DFT results

Ni2Al3 in P-3m1, Nb migration by the vacancy mechanism, on Ni's site, paired with a vacancy of Ni; optB86b-vdW on r²SCAN geometries (remark: the same calculation in r2SCAN missed its lab check; may not be converged with the cell's size; an upper bound); extrinsic diffusion activation energy (fixed vacancy concentration): 0.85 eV
orthorhombic nickel silicide Ni2Si in Pnma, orthorhombic, hafnium diffusion via vacancies, replacing nickel, paired with a nickel vacancy, b the shortest and c the longest axis; optB86b-vdW on r²SCAN geometries (remark: the same calculation in r2SCAN missed its lab check); extrinsic diffusion activation energy (fixed vacancy concentration): 1.46 eV
cubic Rh-Al compound RhAl in Pm-3m, cubic, molybdenum diffusion via vacancies, on the Rh sublattice, in a pair with one Rh vacancy; r²SCAN (remark: this method missed its lab check); extrinsic diffusion activation energy (fixed vacancy concentration): 3.57 eV
cubic titanium carbide TiC in Fm-3m, cubic, palladium diffusion via vacancies, on the C sublattice, in a pair with one C vacancy; optB86b-vdW on r²SCAN geometries (remark: the same calculation in r2SCAN missed its lab check); extrinsic diffusion activation energy (fixed vacancy concentration): 2.58 eV
orthorhombic zirconium silicide ZrSi2 in Cmcm, orthorhombic, vanadium diffusion via vacancies, on Zr's site, paired with a Zr vacancy, axes c < a < b; RPBE on r²SCAN geometries (remark: the same calculation in r2SCAN missed its lab check; an upper bound); extrinsic diffusion activation energy (fixed vacancy concentration): 4.02 eV
tetragonal Nb-Al compound NbAl3 in I4/mmm, tetragonal, antimony diffusion via vacancies, on the Al sublattice, in a pair with one Al vacancy; optB86b-vdW on r²SCAN geometries (remark: the same calculation in r2SCAN missed its lab check); extrinsic diffusion activation energy (fixed vacancy concentration): 0.27 eV
Ti2AlN in P63/mmc, Pt migration by the vacancy mechanism, on Al's site, paired with a vacancy of Al; optB86b-vdW on r²SCAN geometries (remark: the same calculation in r2SCAN missed its lab check); extrinsic diffusion activation energy (fixed vacancy concentration): 0.78 eV
IrSi in Pnma, Zr migration by the vacancy mechanism, on Ir's site, paired with a vacancy of Ir, axes b < a < c; PBEsol on r²SCAN geometries (remark: the same calculation in r2SCAN missed its lab check; may not be converged with the cell's size); extrinsic diffusion activation energy (fixed vacancy concentration): 2.25 eV